Computed values

- LaNi3GaB (space group P-31m), neutral Ga-on-B antisite, 36-atom cell: r2SCAN meta-GGA density of states within about 0.4 eV of the Fermi level 0.598 states/eV per atom
- monoclinic S7 Se1 V1 W3 (space group Pm), neutral vanadium-on-tungsten antisite (next to 4 S and 2 Se), 24-atom supercell: TM density of states within about 0.4 eV of the Fermi level 0.416 states/eV per atom
- tetragonal Cu1 Rh2 Si1 (space group P4/mmm): DFT (PBEsol) density of states within about 0.4 eV of the Fermi level 0.486 states/eV per atom
- Mn2CoSn (space group F-43m), Mo substituting for Mn (next to 4 Co and 4 Mn), 1 in 16: AM05 (remark: doubtful: the cells may be in different spin or electronic states, so their differences needn't come from the stated change) density of states within about 0.4 eV of the Fermi level 0.907 states/eV per atom, spin polarisation near the Fermi level 35.26 %, net spin moment of the cell 23.23 μB, largest spin moment on one atom 3.047 μB
- trigonal C3 Hf5 N3 Ti1 (space group P3m1), neutral missing nitrogen atom (site 3 of 3), 36-atom supercell: r2SCAN meta-GGA density of states within about 0.4 eV of the Fermi level 0.250 states/eV per atom
- tetragonal Cu1 Mg7 O8 (space group P4/mmm), neutral missing magnesium atom (site 1 of 4), 32-atom supercell: LAK (remark: doubtful: a missing or small moment may come from starting with too little spin, or none) density of states within about 0.4 eV of the Fermi level 0.032 states/eV per atom
- cubic In1 Rh1 Zn1 Zr1 (space group F4̄3m): MS-B86bl density of states within about 0.4 eV of the Fermi level 0.413 states/eV per atom
- monoclinic Al4 Ni1 Si2 Y2 (space group C2/m), palladium-on-nickel substitution, site fraction 1/4: DFT (PBEsol) density of states within about 0.4 eV of the Fermi level 0.326 states/eV per atom
- tetragonal La1 Mg1 Pt1 (space group P4/nmm), iridium-on-platinum substitution, site fraction 1/8: optB88-vdW density of states within about 0.4 eV of the Fermi level 0.680 states/eV per atom
- Sc2Ni6B (space group Fm-3m), Al substituting for B, 1 in 4: DFT (PBEsol) (remark: doubtful: the average over energy may be far from the value at the Fermi level itself, and can even change the other way) density of states within about 0.4 eV of the Fermi level 0.515 states/eV per atom
- Hf2PdH2 (space group I4/mmm), neutral Pd vacancy, 25-atom cell: DFT (PBEsol) density of states within about 0.4 eV of the Fermi level 0.561 states/eV per atom
- Zr2Ga (space group I4/mcm): r²SCAN+rVV10 density of states within about 0.4 eV of the Fermi level 0.965 states/eV per atom
- monoclinic Ag3 Ba1 Ca2 O6 (space group C2/m): LAK density of states within about 0.4 eV of the Fermi level 0.153 states/eV per atom
- tetragonal Cu1 Ga2 La1 Zn1 (space group I4̄m2), neutral missing copper atom, 25-atom supercell: BEEF-vdW density of states within about 0.4 eV of the Fermi level 0.478 states/eV per atom
- 1T-platinum diselenide, vanadium-on-platinum substitution, site fraction 1/9: HSE06+D3(BJ) density of states within about 0.4 eV of the Fermi level 0.114 states/eV per atom, spin polarisation near the Fermi level 4.39 %, net spin moment of the cell 1.99 μB, largest spin moment on one atom 1.841 μB
- tetragonal Al5 Rh1 Zr1 (space group P4/mmm), zinc-on-aluminum substitution (12-fold site), x_Zn = 5%: HSE06 hybrid DFT density of states within about 0.4 eV of the Fermi level 0.217 states/eV per atom